- α-cristobalite SiO2(101) with 4.9 single silanols per nm², reaction O-V(NMe2)3* + H2O + H2O → O-V(NMe2)2(OH)* + HNMe2 + H2O (co-reactant's ligand exchange; following O-H* + V(NMe2)4 → O-V(NMe2)3* + HNMe2; the grafted V is bonded to one O of the surface), 1.63 nm² cell: rev-vdW-DF2//r2SCAN+rVV10 (remark: r2SCAN+rVV10 missed its lab check on barriers; the reference surface isn't in its lowest form; the reference surface relaxed to a lower form) activation barrier from the adsorbed state 0.34 eV, ΔE_TS with reactants at infinite separation as reference -0.18 eV, reverse barrier height with respect to the products in their adsorbed state 0.81 eV, energetic span δE, max(E_j − E_i) with state j after state i, desorption included 0.95 eV
- zincblende BN, (C_N–C_N) defect complex, +1 charge state, S = 1/2, near-C2v symmetry: DD-PBE0 on HSE06 geometries total boron spin population 0.12 electrons, total carbon spin population 0.32 electrons, total nitrogen spin population 0.56 electrons
- gaseous PtCl2(CO)2, name: dicarbonyldichloroplatinum: G0W0@ωB97X-D3(BJ)//ωB97X-D3(BJ) (remark: not checked against measurements) binding energy of occupied level 1 counted down from the HOMO, degenerate levels counted once 10.3 eV, binding energy of occupied level 2 counted down from the HOMO, degenerate levels counted once 10.5 eV, binding energy of occupied level 3 counted down from the HOMO, degenerate levels counted once 10.6 eV, binding energy of occupied level 4 counted down from the HOMO, degenerate levels counted once 10.8 eV, binding energy of occupied level 5 counted down from the HOMO, degenerate levels counted once 11.2 eV, binding energy of occupied level 6 counted down from the HOMO, degenerate levels counted once 12.6 eV
- conversion of one adsorbed N2H4 to 2 adsorbed NH2 species on the molybdenum (110) surface precovered by N(CH3)2 at an areal density of 2.7 per nm², slab area 1.12 × 10⁻¹⁴ cm² per cell: RPBE//rev-vdW-DF2 (remark: not checked against measurements) reaction energy with each species adsorbed separately -2.94 eV
- perovskite SrZrO3 with 1 Bi for Sr and 1 K for Sr in 8 formula units, lowest arrangement found, stress-free, space group Pm, pseudocubic axes a ≤ b ≤ c: DFT (LDA) (remark: not checked against measurements; functionals give different space groups; the cell is polar, so this may be a frozen ferroelectric's response; includes local shifts around the defects) ionic polarisation using formal charges 5.8 μC cm⁻²
- amorphous Ga-Zn oxide (Ga:Zn = 2:1), O atom (neighbours Ga at 1.83 Å (which has 4 O), Ga at 1.84 Å (4 O), Zn at 1.94 Å (4 O); 2.25 Å from the defect) at an O vacancy (charge 0; the missing O was bonded to 2 Ga and 1 Zn; nearest metals Ga at 1.4 Å, Ga at 1.7 Å, Zn at 2.3 Å, Ga at 3.1 Å and Ga at 3.1 Å): HSE06 ΔSCF on r2SCAN geometries (remark: not checked against measurements; a learned potential made the glass) O 1s core-level binding energy shift relative to the O average in the defect-free film 0.31 eV
- orthorhombic (Pca2_1) ZrO2(111) ferroelectric capacitor with Ru(0001) electrodes at zero bias, 6 cation planes thick, hcp Ru strained to fit the film, abrupt single-domain model, polarization counted from cubic fluorite, with 1/2 F added for each outermost cation at its top interface, polarized away from the top interface: LDA on r2SCAN+rVV10 geometries (remark: not checked against measurements) out-of-plane electric field in the film (negative when opposite to the polarization) 1.2 MV/cm
- the reaction AlH3(N(CH3)3)* → AlH3* + N(CH3)3* on Al-terminated RuAl(100) precovered with 13.0 F per nm², 1.07 nm² cell: harmonic transition-state theory on r2SCAN+rVV10//rev-vdW-DF2 (remark: the same calculation in rev-vdW-DF2 missed its lab check on clean surfaces' barriers; the layer rearranges into a higher form than its reference, and a lower one may exist; an adsorbed state may be short-lived; the surface itself rearranges; only an estimate, as no saddle converged; may be too fast, as any rise to the separated fragments isn't counted) log10 k_fwd (s⁻¹) at 200 °C -1.1, log10 k_fwd (s⁻¹) at 300 °C 1.4, log10 k_fwd (s⁻¹) at 400 °C 3.1
- hexagonal TaN (P-62m, #189), ε phase, tension parallel to [0001] under uniaxial-stress conditions: DFT-r2SCAN (remark: this method missed its lab check; in r2SCAN an instability sets in before the peak) ideal tensile strength (ITS, first local maximum in true stress) 79.5 GPa, ratio of theoretical strength to Young's modulus (σ_th/E) 0.129
- Al(CH3O)(CH3)Cl + CH3OH → Al(CH3O)2Cl + CH4 (gas-phase protonolysis): r2SCAN-D4//ωB97X-D3(BJ) (remark: the same calculation in ωB97M-V missed its lab check on activation energies) ΔH‡ (298 K, singlet path, vs. separated reactants) -32.1 kJ mol⁻¹
- O interstitial at the a-SiO2/a-InGaZnO4 interface, structural model 2, amorphous SiO2 layer, 0.4 Å away from interface 2, bonded to 2 oxygen when the charge is +2, and to 1 silicon and 2 zinc when it is -2: DFT-r2SCAN (remark: one site in one model; includes a wider rearrangement of the stack; the same calculation in HSE06 missed its lab check) defect level (0/-1) above E_V of a-InGaZnO4 0.46 eV
- Ge (Fd-3m), ordered alloy with P on 1 of 16 Ge sites, neutral Ge15P cell of symmetry R3m, in tension along [111], other stresses relaxed: DFT-PBEsol true stress at 15% tensile strain 11.5 GPa, true stress at 17.5% tensile strain 11.9 GPa, true stress at 20% tensile strain 11.7 GPa, true stress at 22.5% tensile strain 10.6 GPa